Computed values

With DD-PBE0 on HSE06 geometries, we obtain for Ca on Ga's site next to Mg on Ga's site in wurtzite GaN [P63mc] (charge 0, spin 1, about C1 symmetry, nucleus: Ga with 4 N at 1.92 to 1.96 Å, 4.02 Å from the atom with the most spin) (remark: the isotropic part lacks core polarization) a Fermi contact term for ⁶⁹Ga of -47.3 MHz and an anisotropic part (A∥ − a$_{iso}$)/2 of the ⁶⁹Ga hyperfine interaction of 1.07 MHz.